{"compound": "CdHg₂SSe₂", "space_group": "Cmc2₁", "system": "(100) face, slab thickness = 19.2 Å", "method": "vdW-DF2", "CBM depth below vacuum [eV]": 5.46}
{"compound": "TaSn₂S₃TeSe₂", "space_group": "Cm", "method": "rev-vdW-DF2", "mean atomic volume [Å³/atom]": 25.1}